Calculated properties

formula & symmetry & case & expt. & method & remark & result \\
\hline
Eu-Pd-Ag compound EuPdAg$_4$ & R3m, #160 & - & - & r2SCAN meta-GGA & the magnetic order is undecided & maximum local magnetic moment 6.81 μB; magnetic polarization J 0.00 T; magnitude of the spin polarization at the Fermi level 0.0 %; energy advantage of parallel spin alignment over the best alternative arrangement -1 meV per magnetic atom \\
CaAlSiH & P3m1, #156 & - & - & r2SCANh & - & calculated minimum vertical gap between the valence and conduction bands 1.85 eV; density ρ 2.29 g/cm³; energy above the convex hull of competing phases 5 meV per atom \\
Li$_2$Ni$_3$S$_4$ (lithium nickel sulfide) & Fmmm, #69 & - & - & DFT (PBE) & - & E$_{form}$ -0.62 eV per atom \\
HfVF6 & Fm-3m & - & - & DFT (PBE) & - & calculated minimum vertical gap between the valence and conduction bands 1.77 eV \\
KVO$_3$ (potassium vanadium oxide) & Cmcm, #63 & - & KVO3 (orthorhombic, Pbcm): density = 2.848 g/cm³ (calculated from measured cell, X-ray density) & r2SCAN+U & - & density ρ 2.61 g/cm³; energy above the convex hull of competing phases 10 meV per atom \\
LuZrRu$_6$B (lutetium zirconium ruthenium boride) & F$\bar{4}$3m, #216 & - & - & r2SCAN meta-GGA & - & volume 14.6 Å³ per atom \\
Th$_3$Sn$_2$Se$_8$ (thorium tin selenide) & R$\bar{3}$m, #166 & - & - & r2SCAN+rVV10 & - & density ρ 5.66 g/cm³; energy above the convex hull of competing phases 123 meV per atom; cohesive energy per atom 5.10 eV per atom \\
hexagonal Pd2Ge & P-62m & - & density = 10.69 g/cm³ (Fe2P type, X-ray density) & DFT (PBE) & - & density ρ 10.25 g/cm³; cohesive energy per atom 4.25 eV per atom; total DOS at the Fermi energy 0.23 per eV per atom \\
CaTi2O5 & Pmmn & - & - & r2SCAN meta-GGA & - & volume 12.8 Å³ per atom \\
LaRu$_2$P$_2$ (lanthanum ruthenium phosphide) & I4/mmm, #139 & - & - & DFT (PBEsol) & - & E$_{form}$ -1.09 eV per atom \\
PBrF$_4$ & Cmcm, #63 & - & - & r2SCAN+D4 & - & lattice energy (E$_{latt}$) 37.0 kJ mol⁻¹; non-dispersion-corrected lattice energy 14.7 kJ mol⁻¹ \\
Fe$_3$Ni$_4$As$_4$ (iron nickel arsenide) & C2/m, #12 & - & - & r2SCAN meta-GGA & - & density ρ 7.63 g/cm³; energy above the convex hull of competing phases 71 meV per atom; cohesive energy per atom 4.16 eV per atom; total DOS at the Fermi energy 0.62 per eV per atom \\
RbFeVO$_4$ (rubidium iron vanadium oxide) & I$\bar{4}$, #82 & - & - & r2SCAN+rVV10 & - & maximum local magnetic moment 3.18 μB; magnetic polarization J 0.00 T; energy advantage of parallel spin alignment over the best alternative arrangement -14.1 meV per magnetic atom \\
BiZnO$_2$Br & P4mm, #99 & - & - & HSE06 hybrid DFT & - & calculated E$_{gap}$ 3.35 eV \\
Lu-Pt-Al compound LuPtAl & Pnma, #62 & - & - & r2SCAN meta-GGA & - & E$_{form}$ -1.25 eV per atom \\
ScNb$_2$B$_4$ (scandium niobium boride) & Immm, #71 & - & - & r2SCAN meta-GGA & - & incompressibility 244 GPa \\
BaPt$_4$Si (barium platinum silicide) & Cmcm, #63 & - & - & r2SCAN meta-GGA & - & density ρ 13.23 g/cm³; energy above the convex hull of competing phases 38 meV per atom; cohesive energy per atom 5.68 eV per atom; total DOS at the Fermi energy 0.40 per eV per atom \\
Na$_3$NiCo$_2$O$_6$ (sodium nickel cobalt oxide) & C2/m, #12 & - & - & r2SCAN meta-GGA & - & volume 9.4 Å³ per atom \\
BaCu$_3$AsS & P3m1, #156 & - & - & r2SCAN meta-GGA & - & volume 23.7 Å³ per atom \\
VReF$_6$ (vanadium rhenium fluoride) & P4/m, #83 & - & - & r2SCAN+U & - & volume 15.3 Å³ per atom \\
USi (uranium silicide) & Pnma, #62 & - & - & r2SCAN meta-GGA & - & maximum local magnetic moment 2.56 μB; magnetic polarization J 0.90 T; magnitude of the spin polarization at the Fermi level 45 %; energy advantage of parallel spin alignment over the best alternative arrangement 12 meV per magnetic atom \\
Ba$_2$CoGeO$_6$ & C2, #5 & - & - & r2SCAN+U & - & maximum local magnetic moment 0.96 μB; magnetic polarization J 0.00 T; energy advantage of parallel spin alignment over the best alternative arrangement -6.1 meV per magnetic atom \\
NaFe2O3 & Cm & - & - & r2SCAN+U & - & maximum local magnetic moment 3.73 μB; magnetic polarization J 0.00 T; magnitude of the spin polarization at the Fermi level 0.0 % \\
NaTaN2 & R-3m & no spin & - & r2SCAN meta-GGA & - & elastic shear modulus 107 GPa; Young's modulus 258 GPa \\
BeAl2Te4 & I-4 & - & - & HSEsol & - & net magnetization 0.00 μ_B/atom \\
AcCoO$_3$ (actinium cobalt oxide) & Pm$\bar{3}$m, #221 & - & - & r2SCAN+U & - & incompressibility 179 GPa \\
Cs$_6$K$_{20}$NaF$_{27}$ (cesium potassium sodium fluoride) & Fm$\bar{3}$m, #225 & - & - & HSE06 hybrid DFT & - & calculated E$_{gap}$ 7.58 eV \\
Tl$_2$AgI$_3$ (thallium silver iodide) & R$\bar{3}$, #148 & - & - & r2SCAN+rVV10 & - & density ρ 7.23 g/cm³; energy above the convex hull of competing phases -8 meV per atom; cohesive energy per atom 2.63 eV per atom \\
SD-Li$_2$PO$_2$N & - & - & - & HSE06 hybrid DFT & - & calculated minimum vertical gap between the valence and conduction bands 7.61 eV \\
RbInTe$_2$ (rubidium indium telluride) & I4/mcm, #140 & - & - & DFT (PBE) & - & density ρ 4.89 g/cm³; energy above the convex hull of competing phases -47 meV per atom; cohesive energy per atom 2.69 eV per atom \\
Pt-Hf-In compound Pt$_2$HfIn & P6$_3$/mmc, #194 & - & - & r2SCAN meta-GGA & - & volume 18.5 Å³ per atom \\
NaLiSe (sodium lithium selenide) & P4/nmm, #129 & - & - & r2SCAN meta-GGA & - & density ρ 3.02 g/cm³; energy above the convex hull of competing phases -12 meV per atom; cohesive energy per atom 3.09 eV per atom \\